First-principles data

crystal & space group & case & functional & result \\
\hline
FePd₅Au₂ & I4/mmm & iron-site osmium (OsFe), substituted fraction x = 1/4 & HISS & electronic density of states near the Fermi level (within about 0.4 eV) 0.426 states/eV per atom; spin polarisation of the electronic states near the Fermi level 0.80 %; net spin magnetic moment per cell 0.240 μ_B; largest on-site spin moment 3.943 μ_B \\
TiTaCo₂Al₄ & P4mm & tantalum-site hafnium (HfTa), substituted fraction x = 1/4 & vdW-DF-cx & electronic density of states near the Fermi level (within about 0.4 eV) 0.709 states/eV per atom \\
Ca₄Pd₂N & I4/mmm & - & r²SCAN+rVV10 & electronic density of states near the Fermi level (within about 0.4 eV) 0.422 states/eV per atom \\
Y₂Cu₃Zn₄Al & P4̄m2 & aluminum-site silicon (SiAl), substituted fraction x = 1/4 & r²SCAN & electronic density of states near the Fermi level (within about 0.4 eV) 0.490 states/eV per atom \\
HfTiCr₄ & F4̄3m & - & r²SCAN+rVV10 & electronic density of states near the Fermi level (within about 0.4 eV) 0.617 states/eV per atom \\
Sc4Ga3Si & Pmm2 & Sb substituting for Si, 1 in 4 & TASK & electronic density of states near the Fermi level (within about 0.4 eV) 0.585 states/eV per atom \\
Pt9CuSn2 & P4/mmm & - & GGA-PBEsol & electronic density of states near the Fermi level (within about 0.4 eV) 0.751 states/eV per atom \\
LaYGaAl & F4̄3m & aluminum-site germanium (GeAl), substituted fraction x = 1/16 & r²SCAN & electronic density of states near the Fermi level (within about 0.4 eV) 0.430 states/eV per atom \\
Hf₃Zr₂S₆Te₄ & P1 & neutral tellurium vacancy (VTe) (site 3 of 4), supercell size: 30 atoms & BEEF-vdW & electronic density of states near the Fermi level (within about 0.4 eV) 0.407 states/eV per atom \\
Hf₃Zr₄N₇ & C2/m & neutral interstitial carbon (Cᵢ), supercell size: 42 atoms & DFT-LDA & electronic density of states near the Fermi level (within about 0.4 eV) 0.294 states/eV per atom \\
Y₆BiSe₅ & C2/m & - & mBEEF & electronic density of states near the Fermi level (within about 0.4 eV) 0.450 states/eV per atom \\
BaAu₆Si₈ & R3̄ & neutral gold vacancy (VAu), supercell size: 30 atoms & r²SCAN & electronic density of states near the Fermi level (within about 0.4 eV) 0.351 states/eV per atom \\
WB4 & P63/mmc & - & BEEF-vdW & electronic density of states near the Fermi level (within about 0.4 eV) 0.105 states/eV per atom \\
Hf₂MoPt & Fm3̄m & - & optB86b-vdW & electronic density of states near the Fermi level (within about 0.4 eV) 0.421 states/eV per atom \\
AgGa₆ & P4/mmm & gallium-site aluminum (AlGa) (12-fold site), substituted fraction x = 1/24 & vdW-DF3-opt2 & electronic density of states near the Fermi level (within about 0.4 eV) 0.370 states/eV per atom \\
cobalt distannide & I4/mcm & tin-site nickel (NiSn), Ni doping level: 25% & HSE03 & electronic density of states near the Fermi level (within about 0.4 eV) 0.386 states/eV per atom \\
Ba5Al6 & P-6m2 & - & rev-vdW-DF2 & electronic density of states near the Fermi level (within about 0.4 eV) 0.656 states/eV per atom \\
Y₈ON₅ & Cmmm & - & TM & electronic density of states near the Fermi level (within about 0.4 eV) 0.406 states/eV per atom \\
MoCu & P4/mmm & molybdenum-site niobium (NbMo), substituted fraction x = 1/16 & GGA-PBEsol & electronic density of states near the Fermi level (within about 0.4 eV) 0.682 states/eV per atom \\
NiAgS4 & P2/c & neutral Ni-on-Ag antisite, 24-atom cell & BEEF-vdW & electronic density of states near the Fermi level (within about 0.4 eV) 0.503 states/eV per atom \\
Ba₂Pt₃ZnSi₄ & P4̄m2 & neutral interstitial silicon (Siᵢ), supercell size: 30 atoms & r²SCAN+D3(BJ)-ATM & electronic density of states near the Fermi level (within about 0.4 eV) 0.389 states/eV per atom \\
Nb2Mo3 & R-3m & - & WC & electronic density of states near the Fermi level (within about 0.4 eV) 0.579 states/eV per atom \\
Ta3Nb2CN4 & P3m1 & - & GGA-PBEsol & electronic density of states near the Fermi level (within about 0.4 eV) 0.308 states/eV per atom \\
Mg₂Sc₃Ag & P4/mmm & - & r²SCAN & electronic density of states near the Fermi level (within about 0.4 eV) 0.934 states/eV per atom; G_VRH 34.49 GPa; E_VRH 86.83 GPa; second-order elastic constant C11 91.01 GPa; second-order elastic constant C12 48.39 GPa; second-order elastic constant C13 48.32 GPa \\